First-principles data

| Compound | Space group | System | Method | Remark | Result |
|---|---|---|---|---|---|
| SrIn2Bi | - | (100) film, about 10 Å thick (on the ordered crystal's own axes), with Tl for the outermost In | DFT-LDA | doubtful | electronic DOS in a window of about ±0.2 eV centered on the Fermi energy 0.402 states/eV per atom |
| ScTa4Fe5 | P4/mmm, No. 123 | - | HSE | - | electronic DOS in a window of about ±0.2 eV centered on the Fermi energy 0.355 states/eV per atom; spin polarization around the Fermi energy 52.18 %; maximum local spin moment 1.970 μ_B |
| TiRuRhAl | F-43m, No. 216 | (110) slab, slab thickness = 6.4 Å | optB88-vdW | - | electronic DOS in a window of about ±0.2 eV centered on the Fermi energy 0.665 states/eV per atom |
| Co2Ni3Al2 | C2/m | (110) surface, 9.8 Å film | r²SCAN | - | electronic DOS in a window of about ±0.2 eV centered on the Fermi energy 0.723 states/eV per atom; spin polarization around the Fermi energy -48.48 %; maximum local spin moment 1.819 μ_B |